Calculated properties

At the PBE with spin-orbit coupling, by independent particles and with the shift to HSE06's gap, at long wavelengths level, Rb2AgIrCl6 [Fm-3m] (gap: HSE06, wavelength: 589, thickness: 500) shows a static refractive index (independent-particle approximation with spin-orbit coupling) of 2.06 and a long-wavelength birefringence in the independent-particle approximation with spin-orbit coupling of 0.000.

At the r²SCAN with spin-orbit coupling, by independent particles and with the shift to HSE06's gap, at long wavelengths level, CsRbO [C2/m] (gap: HSE06, wavelength: 589, thickness: 500) shows a static refractive index (independent-particle approximation with spin-orbit coupling) of 1.92 and a long-wavelength birefringence in the independent-particle approximation with spin-orbit coupling of 0.057.

According to PBE with spin-orbit coupling, by independent particles and with the shift to HSE06's gap, at long wavelengths, BiTeI [No. 156] (gap: HSE06, wavelength: 589, thickness: 500) has a static refractive index (independent-particle approximation with spin-orbit coupling) of 4.01 and a long-wavelength birefringence in the independent-particle approximation with spin-orbit coupling of 0.733.